Simulation summary

- Hf4VC2N3 [I4mm]: HSE (remark: doubtful: it includes the strain energy of another functional's geometry) enthalpy of formation -1.32 eV/atom
- H$_{6}$MoNi [R-3m]: PBEsol+SOC density of states within about 0.2 eV of the Fermi energy 0.342 states/eV per atom